La-site Bi (Bi_La) in hexagonal La2O3 (net spin 0 μB at charge 0 and 1 μB at charge -1, in a metastable form at charge 0) was studied in r²SCAN (remark: one charge is never the lowest (negative U); the host also self-traps holes; such energies were too low in their lab check), where its vertical emission energy for recombination of a valence band hole with the defect in charge state -1 equals 2.01 eV. As on O's site in α-Al2O3 (R-3c) (net spin 0 μB at charge +3 and 1 μB at charge +2, in a metastable form at charge +3) was studied in HSE (remark: it has rearranged away from the named sites; one charge is never the lowest (negative U); such energies were too low in their lab check), where its vertical emission energy for radiative capture of an electron by the defect in charge state +3 equals 2.84 eV, its vertical photoionisation energy for electron release from charge state +2 equals 7.07 eV, its vertical emission energy for recombination of a valence band hole with the defect in charge state +2 equals 1.04 eV and its vertical photoionisation energy for hole release from charge state +3 equals 5.27 eV. A pair made of Hf-site Nb and a H interstitial defect (Nb_Hf–H_i) in m-HfO2 (net spin 1 μB at charge +1 and 0 μB at charge 0, in a metastable form at charge +1) was studied in DD-r²SCAN (remark: a lower electronic state was found; the host also self-traps holes; such values missed their lab check), where its vertical emission energy for recombination of a valence band hole with the defect in charge state 0 equals 1.06 eV and its vertical photoionisation energy for hole release from charge state +1 equals 6.57 eV. Within HISS, Ag on Zr's site in monoclinic ZrO2 (P21/c) (net spin 0 μB at charge -1 and 1 μB at charge -2) (remark: such values missed their lab check) is found to have a vertical emission energy for radiative capture of an electron by the defect in charge state -1 of 2.34 eV and a vertical photoionisation energy for electron release from charge state -2 of 5.06 eV. Within r²SCAN, Bi on Al's site in rhombohedral LaAlO3 (R-3c) (net spin 1 μB at charge +1 and 0 μB at charge 0) (remark: one charge is never the lowest (negative U); such energies were too low in their lab check) is found to have a vertical emission energy for radiative capture of an electron by the defect in charge state +1 of 1.11 eV, a vertical photoionisation energy for electron release from charge state 0 of 3.36 eV, a vertical emission energy for recombination of a valence band hole with the defect in charge state 0 of 1.03 eV and a vertical photoionisation energy for hole release from charge state +1 of 3.28 eV. Within r²SCAN, a pair made of Ga-site In and the Ga vacancy (In_Ga–V_Ga) in GaN (net spin 2 μB at charge -1 and 1 μB at charge -2, in a metastable form at charge -2) (remark: such energies were too low in their lab check) is found to have a vertical emission energy for radiative capture of an electron by the defect in charge state -1 of 0.60 eV, a vertical photoionisation energy for electron release from charge state -2 of 1.34 eV, a vertical emission energy for recombination of a valence band hole with the defect in charge state -2 of 1.03 eV and a vertical photoionisation energy for hole release from charge state -1 of 1.76 eV. Within DD-r²SCAN, Ga-site Cd (Cd_Ga) in beta-Ga2O3 (on the Ga site with 6 O neighbours at a mean 2.00 Å, net spin 1 μB at charge 0 and 0 μB at charge -1) (remark: such values missed their lab check) is found to have a vertical emission energy for radiative capture of an electron by the defect in charge state 0 of 2.70 eV and a vertical photoionisation energy for electron release from charge state -1 of 4.82 eV. Within HISS, Si-site B (B_Si) in hafnon (HfSiO4) (net spin 2 μB at charge +1 and 1 μB at charge 0) (remark: the same atoms are lower as another defect; such values missed their lab check) is found to have a vertical emission energy for radiative capture of an electron by the defect in charge state +1 of 5.32 eV and a vertical photoionisation energy for hole release from charge state +1 of 2.88 eV. Within DD-r²SCAN, a pair made of the C self-interstitial and the C self-interstitial (C_i–C_i) in 4H-SiC (net spin 0 μB at charge +2 and 1 μB at charge +1) (remark: such values missed their lab check) is found to have a vertical emission energy for radiative capture of an electron by the defect in charge state +2 of 2.45 eV and a vertical photoionisation energy for hole release from charge state +2 of 1.05 eV. Within HISS, the Sr vacancy (V_Sr) in tetragonal TiSrO3 (I4/mcm) (net spin 1 μB at charge -1 and 0 μB at charge -2) (remark: one charge is never the lowest (negative U); depends on the cell's size; may include a distortion of the host itself; such values missed their lab check) is found to have a vertical emission energy for radiative capture of an electron by the defect in charge state -1 of 1.69 eV and a vertical photoionisation energy for hole release from charge state -1 of 2.37 eV. Within HSE, Ga-site Cu (Cu_Ga) in GaSb (net spin 1 μB at charge -1 and 0 μB at charge -2) (remark: depends on the cell's size; such energies were too low in their lab check) is found to have a vertical emission energy for radiative capture of an electron by the defect in charge state -1 of 0.49 eV, a vertical photoionisation energy for electron release from charge state -2 of 0.56 eV, a vertical emission energy for recombination of a valence band hole with the defect in charge state -2 of 0.20 eV and a vertical photoionisation energy for hole release from charge state -1 of 0.27 eV. Within HISS, Ti-site Ir (Ir_Ti) in rutile (TiO2) (net spin 0 μB at charge -1 and 1 μB at charge -2) (remark: depends on the cell's size; the host also self-traps holes; such values missed their lab check) is found to have a vertical emission energy for recombination of a valence band hole with the defect in charge state -2 of 2.29 eV.